Q: What does rev-vdW-DF2 give for gaseous Fe(C5F5)(C5H5) (C5F5 has SMILES Fc1c(F)c(F)[c-](F)c1F) (from the crystal with space group P21/m, 2 formula units per primitive cell)?
A: The dipole moment μ is 2.07 D, the harmonic wavenumber of the lowest-frequency vibrational mode is 32 cm^-1 and the mean bond length ⟨d(Fe–C)⟩ is 2.023 Å.

Q: What does HSE06 give for interstitial H near the Si(001)/Si$_2$N$_2$O interface (0.5 Å into the Si from interface 1, bonded to 1 Si at charge +1, bonded to 1 Si at charge -1) (remark: one site in one model; a metastable level; includes a wider rearrangement of the stack; this method missed its lab check)?
A: The +1/0 trap level above the silicon valence band edge is 1.05 eV, the separation of the Si conduction-band bottom from the +1/0 charge-state transition level, E$_{CBM}$ − ε is 0.08 eV, the thermodynamic transition level ε(+1/0) relative to the valence band maximum of amorphous Si$_2$N$_2$O is 2.55 eV and the separation between the amorphous Si$_2$N$_2$O conduction-band edge and the +1/0 trap level, E$_C$ − E$_t$ is 2.46 eV.

Q: What does HSE06 give for a Si–Cl defect pair ($\mathrm{Si_{C}}$–$\mathrm{Cl_{C}}$) in 4H-carborundum [P6$_3$mc] (4H polytype, charge +2, spin 1/2, on the hexagonal site of C and the quasi-cubic site of C, about Cs symmetry, nucleus: C with 4 Si at 1.87 to 1.90 Å, 4.37 Å from the atom with the most spin, mean of 2 alike)?
A: The A$_{iso}$(¹³C) is 21.1 MHz, the dipolar part of the ¹³C hyperfine interaction, (A∥ − A$_{iso}$)/2 is 1.20 MHz, the integrated spin magnetization in the atom's Voronoi volume is 0.013 electrons, the s contribution to the site's PAW-sphere spin magnetisation is 0.003 electrons and the p-orbital spin population in the atom's PAW sphere is 0.006 electrons.

Q: What does r2SCAN+rVV10 give for the etch step (*O)2SiF2 + HF(g) + NH3(g) → (*O)SiF3 + *OH + NH3(g) (HF breaking the Si-O back bond, with NH3 as the proton's relay) on α-quartz SiO2(0001) with 9.7 F per nm² (1.44 nm² cell) (remark: the saddle covers only a later part of the step)?
A: The zero-point correction to the activation barrier (from the start of the path) is -0.13 eV and the ZPE correction to E$_{TS}$ (referenced to the separated reactants) is 0.14 eV.

Task: estimate the r²SCAN result for an In atom (bonded to 6 O; 2.55 Å from the defect) at interstitial H (charge +1; as a hydroxyl; nearest metals In at 2.6 Å, In at 2.7 Å, In at 2.7 Å, Zn at 2.9 Å and Ga at 2.9 Å) in amorphous In-Ga-Zn oxide (In:Ga:Zn = 5:1:6) (remark: not checked against measurements; a learned potential made the glass; includes a lasting rearrangement of the glass; without the cell's charged background, about 0.2 eV higher per unit of positive charge; with the core hole its sign may differ).
Answer: initial-state In 1s binding energy relative to the average for indium in the defect-free film 0.43 eV and initial-state In 1s core-level binding energy shift relative to the same atom in the defect-free structure 0.41 eV

Task: estimate the optB86b-vdW on r2SCAN geometries result for Ti diffusing by the vacancy mechanism in HfC (hafnium(IV) carbide) [Fm-3m] (on Hf's site, paired with a vacancy of Hf) (remark: the same calculation in r2SCAN missed its lab check; a lower path may be missing).
Answer: extrinsic diffusion activation energy (fixed vacancy concentration) 5.04 eV

Q: What does r2SCAN molecular dynamics give for a recoiling Al atom in AlN (aluminium nitride) [P6$_3$mc] (wurtzite structure, bonded to 4 N, 192-atom cell at 0 K, kicked about 3° off [0001], 3° from pointing at a bonded neighbour, on a line that passes 0.1 Å from the N atom 1.9 Å ahead, one trajectory after a recoil of 106 eV)?
A: The PKA displacement at t = 3.28 fs is 0.87 Å, the PKA displacement at t = 5.07 fs is 1.21 Å, the PKA displacement at t = 7.03 fs is 1.41 Å, the PKA displacement at t = 10.82 fs is 1.65 Å, the PKA displacement at t = 16.02 fs is 1.89 Å and the PKA displacement at t = 23.92 fs is 2.08 Å.

Task: estimate the RPBE on r2SCAN geometries result for a single interstitial P atom in a-Ni$_{50}$Zr$_{50}$ (relaxed from the largest voids, mean over sites) (remark: the same calculation in r2SCAN missed its lab check; a learned potential made the glass; single hops understate the barrier to diffusion).
Answer: E$_m$ of the easiest single hop 0.83 eV